First-principles data

- CaSc₂Ga₃ [No. 123]: r2SCAN meta-GGA per-atom electron population of the occupied Sc(3d) states 1.9, centroid of the occupied Sc 3d PDOS (EF = 0) -2.04 eV, per-atom electron population of the occupied Ga(4s) states 1.3, centroid of the occupied Ga 4s PDOS (EF = 0) -6.46 eV, per-atom electron population of the occupied Ga(4p) states 2.5, centroid of the occupied Ga 4p PDOS (EF = 0) -2.36 eV